{"compound": "Ca2Ag5Zn", "space_group": "Cmcm, #63", "method": "r²SCAN", "Ca 3d partial density of states at the Fermi level per eV per Ca atom": 0.40, "Ag 4d partial density of states at the Fermi level per eV per Ag atom": 0.032, "Zn 3d partial density of states at the Fermi level per eV per Zn atom": 0.004}
{"compound": "La4GeBiN", "space_group": "Cmcm, #63", "method": "r2SCAN+rVV10", "net magnetization [T]": 0.075, "P(EF) [%]": 42}